1. near-interface H interstitial at Al₂O₃ on Al₀.₂₅Ga₀.₇₅N(0001), a-Al₂O₃/Al₀.₂₅Ga₀.₇₅N(0001) (Ga face) interface 1, 5.0 Å into the a-Al₂O₃, 1 O bonded at q = +1, 2 Al bonded at q = -1: TASK (remark: one site in one model; one charge is only metastable; the H stays a proton, with its electrons on the stack's own atoms; the same calculation in HSE06 missed its lab check) Fermi level position above the Al₀.₂₅Ga₀.₇₅N VBM where the stable charge state changes between +1 and 0 4.53 eV